Computed values

| Formula | Space group | System | Method | Result |
|---|---|---|---|---|
| HfZrTi$_{2}$O$_{8}$ | #35 | - | r²SCAN | longest Zr–neighbour distance in the first coordination sphere 2.098 Å |
| Zr2Ti3N5 | C2/m | at 3 GPa | r²SCAN | longest Zr–neighbour distance in the first coordination sphere 2.287 Å; ΔV/V -1.107 % |
| Zr$_{2}$TaCo$_{2}$Si$_{3}$ | #36 | biaxially strained by +0.8% in the (001) plane | GGA-PBEsol | longest Zr–neighbour distance in the first coordination sphere 3.373 Å; perpendicular strain ε$_{⊥}$ along the (001) normal -0.497 % |
| Hf$_{2}$Zr$_{3}$Ti$_{2}$N$_{7}$ | #12 | under uniaxial strain of -1% in the [001] direction | GGA-PBEsol | longest Zr–neighbour distance in the first coordination sphere 2.282 Å; average strain perpendicular to the loading direction 0.239 % |
| HfZrO$_{4}$ | #7 | biaxially strained by +0.5% in the (100) plane | GGA-PBE | longest Zr–neighbour distance in the first coordination sphere 2.310 Å; perpendicular strain ε$_{⊥}$ along the (100) normal -0.318 % |
| Hf3ZrO8 | Pmm2 | -2.4% biaxial strain in the (100) plane | GGA-PBE | longest Zr–neighbour distance in the first coordination sphere 2.105 Å; perpendicular strain ε$_{⊥}$ along the (100) normal 1.938 % |
| Sr$_{2}$HfZrO$_{6}$ | #38 | under 12 GPa | GGA-PBE | longest Zr–neighbour distance in the first coordination sphere 2.048 Å; ΔV/V -6.609 % |
| ZrTiO$_{4}$ | #65 | under uniaxial strain of +1.5% in the [001] direction | LDA | longest Zr–neighbour distance in the first coordination sphere 2.083 Å; average strain perpendicular to the loading direction -0.505 % |
| HfZr$_{5}$N$_{6}$ | #12 | under uniaxial strain of +1.5% in the [010] direction | GGA-PBEsol | longest Zr–neighbour distance in the first coordination sphere 2.312 Å; average strain perpendicular to the loading direction -0.406 % |
| Zr$_{8}$CN$_{7}$ | #12 | under uniaxial strain of +1.2% in the [100] direction | GGA-PBE | longest Zr–neighbour distance in the first coordination sphere 2.343 Å; average strain perpendicular to the loading direction -0.315 % |
| Cr2HfZrN4 | Cmmm | - | GGA-PBE | longest Zr–neighbour distance in the first coordination sphere 2.233 Å |
| ZrP$_{2}$S$_{6}$ | #43 | biaxially strained by -1.2% in the (100) plane | GGA-PBEsol | longest Zr–neighbour distance in the first coordination sphere 2.560 Å; perpendicular strain ε$_{⊥}$ along the (100) normal 1.580 % |
| Zr$_{2}$CrSi$_{6}$ | #21 | biaxially strained by -3.6% in the (100) plane | GGA-PBE | longest Zr–neighbour distance in the first coordination sphere 3.228 Å; perpendicular strain ε$_{⊥}$ along the (100) normal 1.888 % |
| monoclinic ZrO2 | P21/c | +1.2% uniaxial strain along [100] | GGA-PBEsol | longest Zr–neighbour distance in the first coordination sphere 2.257 Å; average strain perpendicular to the loading direction -0.299 % |
| ZrTaTi$_{2}$Si$_{4}$ | #47 | biaxially strained by -3.6% in the (100) plane | GGA-PBEsol | longest Zr–neighbour distance in the first coordination sphere 2.858 Å; perpendicular strain ε$_{⊥}$ along the (100) normal 4.024 % |
| alpha-ZrSi | #62 | - | GGA-PBEsol | longest Zr–neighbour distance in the first coordination sphere 2.904 Å |